First-principles data

At the r2SCAN+rVV10 level, a free-standing (111) slab of monoclinic (P21/c) HfO2 with 6 cation layers (clean surfaces, 1 substitutional Al_Hf and 1 H interstitial in a 49 Å² lateral cell, dopants in the outermost cation layer) (remark: this method missed its lab check) shows a segregation energy relative to the film center (negative = favorable) of -1.118 eV per Al.